1. a-InGaZnO4 obtained at a quenching rate of 270 K ps⁻¹, O atom (bonded to 1 In, 2 Ga and 1 Zn; 3.15 Å from the defect) at interstitial H (charge -1; as H on metal; nearest metals Ga at 1.6 Å, Zn at 2.5 Å, Zn at 2.8 Å, Ga at 3.1 Å and Ga at 3.2 Å): LAK on r2SCAN geometries (remark: such values missed their lab check; a learned potential made the glass; usually not the lowest form at this charge; the sign means little, as η is near 1) ¹⁷O QCC (C_Q) -1.03 MHz